DFT results

According to HSE06 hybrid DFT, a Bi atom occupying a P lattice site in indium(III) phosphide (InP) (remark: a charge may not be stable) has a max. stable charge state q of 1 e and a lowest value of q among the stable charge states of 0.00 e.